{"formula": "an NbOI2-type monolayer of NbOCl2", "case": "at +2% strain along the halogen-bridged axis with the other axis held, relaxed from a polar start", "xc": "HSE06 on r2SCAN+rVV10 geometries", "remark": "not checked against measurements", "in-plane 2D electric polarization [pC/m]": 136, "effective charge per metal atom averaged over the polar displacement [e]": 9.6}
{"formula": "single-layer GeSe with the SnS-type structure", "case": "under -2% biaxial strain, relaxed from a polar initial structure", "xc": "HSE06 on r2SCAN+rVV10 geometries", "remark": "not checked against measurements", "in-plane 2D electric polarization [pC/m]": 499, "effective charge per metal atom averaged over the polar displacement [e]": 5.0}
{"formula": "single-layer GeS with the SnS-type structure", "case": "armchair-direction strain of -2%, laterally clamped, geometry optimization from a polar state", "xc": "HSE06 on r2SCAN+rVV10 geometries", "remark": "not checked against measurements", "in-plane 2D electric polarization [pC/m]": 537, "effective charge per metal atom averaged over the polar displacement [e]": 4.2}